First-principles data

Ga-Zn-O in the amorphous phase (Ga:Zn at. ratio 5:1), Ga atom (bonded to 5 O; to 6 O without the defect; 3.30 Å from the defect) at an O vacancy (charge 0; the missing O was bonded to 3 Ga; nearest metals Ga at 1.4 Å, Ga at 1.6 Å, Ga at 2.6 Å, Ga at 3.3 Å and Ga at 3.3 Å)
functional: DFT (r2SCAN)
remark: such values missed their lab check; a learned potential made the glass; includes a lasting rearrangement of the glass; the sign means little, as η is near 1
⁷¹Ga quadrupole coupling constant (C_Q): 21.5 MHz
asymmetry parameter η of the electric field gradient tensor: 0.95

Ga-Zn-O in the amorphous phase (Ga:Zn at. ratio 2:1), Ga atom (bonded to 4 O; 2.70 Å from the defect) at interstitial H (charge -1; as H on metal; nearest metals Ga at 1.6 Å, Ga at 2.7 Å, Zn at 2.8 Å, Zn at 3.0 Å and Ga at 3.0 Å)
functional: DFT (r2SCAN)
remark: such values missed their lab check; a learned potential made the glass; usually not the lowest form at this charge; includes a lasting rearrangement of the glass
⁷¹Ga quadrupole coupling constant (C_Q): 30.5 MHz
asymmetry parameter η of the electric field gradient tensor: 0.88

amorphous indium gallium zinc oxide with an atomic ratio of In:Ga:Zn = 1:4:1, Ga atom (with a share of the trapped electrons; neighbours O at 1.88, 1.90 and 1.91 Å; nearest metal Ga at 2.44 Å; 2.62 Å from the defect) at an O vacancy holding one H (charge -1; as H on metal; the missing O was bonded to 1 In, 2 Ga and 1 Zn; nearest metals Ga at 1.7 Å, Zn at 2.1 Å, In at 2.3 Å, Ga at 2.6 Å and Ga at 3.4 Å)
functional: LAK on r2SCAN geometries
remark: such values missed their lab check; a learned potential made the glass; metals trap two of the electrons, and in HSE06 such forms are almost never as stable as charge +1; includes a lasting rearrangement of the glass
⁷¹Ga quadrupole coupling constant (C_Q): -17.6 MHz
asymmetry parameter η of the electric field gradient tensor: 0.80

Ga-Zn-O in the amorphous phase (Ga:Zn at. ratio 1:1), Ga atom (bonded to 4 O; 3.85 Å from the defect) at interstitial H (charge -1; as a hydroxyl; nearest metals Zn at 2.4 Å, Zn at 2.5 Å, Ga at 2.6 Å, Zn at 2.7 Å and Ga at 2.9 Å)
functional: LAK on r2SCAN geometries
remark: such values missed their lab check; a learned potential made the glass; metals trap two of the electrons
⁷¹Ga quadrupole coupling constant (C_Q): 14.0 MHz

amorphous In-Ga oxide (In:Ga = 1:1), Ga atom (bonded to 4 O; 2.77 Å from the defect) at an O vacancy with one H 2.1 Å away (charge -1; as H on metal; the missing O was bonded to 3 Ga; the metals nearest to the vacant site are Ga at 1.7 Å, In at 1.7 Å, Ga at 2.7 Å, Ga at 3.3 Å and Ga at 3.4 Å)
functional: LAK on r2SCAN geometries
remark: such values missed their lab check; a learned potential made the glass; metals trap two of the electrons, and in HSE06 such forms are almost never as stable as charge +1; includes a lasting rearrangement of the glass
⁷¹Ga quadrupole coupling constant (C_Q): 13.0 MHz

amorphous In-Ga-Zn oxide (In:Ga:Zn = 3:2:1), Ga atom (bonded to 4 O; 3.91 Å from the defect) at interstitial H (charge -1; as H on metal; nearest metals In at 1.8 Å, In at 1.9 Å, Ga at 2.9 Å, Ga at 3.0 Å and Ga at 3.1 Å)
functional: LAK on r2SCAN geometries
remark: such values missed their lab check; a learned potential made the glass; usually not the lowest form at this charge; includes a lasting rearrangement of the glass
⁷¹Ga quadrupole coupling constant (C_Q): 32.2 MHz

In-Ga-O in the amorphous phase (In:Ga at. ratio 1:2), Ga atom (bonded to 4 O at 1.83 to 1.90 Å), non-defective cell, melt-quench realization 5
functional: DFT (r2SCAN)
remark: such values missed their lab check; a learned potential made the glass
⁷¹Ga quadrupole coupling constant (C_Q): 9.8 MHz
asymmetry parameter η of the electric field gradient tensor: 0.28

amorphous In-Ga-Zn oxide (In:Ga:Zn = 1:3:2), Ga atom (neighbours O at 1.78, 1.83, 1.84 and 1.96 Å; nearest metal Ga at 2.79 Å; 3.25 Å from the defect) at an O vacancy (charge +2; the missing O was bonded to 3 Ga; nearest metals Ga at 1.9 Å, Ga at 2.1 Å, Ga at 2.4 Å, Ga at 3.3 Å and Ga at 3.3 Å)
functional: HSE06 on r2SCAN geometries
remark: such values missed their lab check; a learned potential made the glass; includes a lasting rearrangement of the glass
⁷¹Ga quadrupole coupling constant (C_Q): 32.0 MHz
asymmetry parameter η of the electric field gradient tensor: 0.54

In-Ga-O in the amorphous phase (In:Ga at. ratio 1:5), Ga atom (bonded to 4 O; 2.69 Å from the defect) at an O vacancy with two H 4.2 and 7.2 Å away (charge +2; as one H on metal and a hydroxyl; the missing O was bonded to 3 Ga; the metals nearest to the vacant site are Ga at 1.9 Å, Ga at 2.2 Å, Ga at 2.3 Å, Ga at 3.0 Å and Ga at 3.0 Å)
functional: HSE06 on r2SCAN geometries
remark: such values missed their lab check; a learned potential made the glass
⁷¹Ga quadrupole coupling constant (C_Q): 11.3 MHz

amorphous indium gallium zinc oxide with an atomic ratio of In:Ga:Zn = 2:3:1, Ga atom (bonded to 5 O; to 4 O without the defect; 2.52 Å from the defect) at interstitial H (charge +1; as a hydroxyl; nearest metals Ga at 2.5 Å, In at 2.6 Å, In at 2.8 Å, In at 2.8 Å and In at 3.1 Å)
functional: DFT (r2SCAN)
remark: such values missed their lab check; a learned potential made the glass
⁷¹Ga quadrupole coupling constant (C_Q): -23.2 MHz
asymmetry parameter η of the electric field gradient tensor: 0.54

Ga2O3 in the amorphous state, Ga atom (bonded to 4 O; 2.52 Å from the defect) at interstitial H (charge +1; as a hydroxyl; nearest metals Ga at 2.3 Å, Ga at 2.3 Å, Ga at 2.5 Å, Ga at 2.5 Å and Ga at 3.1 Å)
functional: HSE06 on r2SCAN geometries
remark: such values missed their lab check; a learned potential made the glass
⁷¹Ga quadrupole coupling constant (C_Q): 6.8 MHz

amorphous indium gallium zinc oxide with an atomic ratio of In:Ga:Zn = 1:1:2, Ga atom (bonded to 4 O; 2.80 Å from the defect) at interstitial H (charge +1; as a hydroxyl; nearest metals Zn at 2.3 Å, Zn at 2.4 Å, Ga at 2.8 Å, Zn at 3.1 Å and Ga at 3.2 Å)
functional: DFT (r2SCAN)
remark: such values missed their lab check; a learned potential made the glass; the sign means little, as η is near 1
⁷¹Ga quadrupole coupling constant (C_Q): 11.5 MHz
asymmetry parameter η of the electric field gradient tensor: 0.90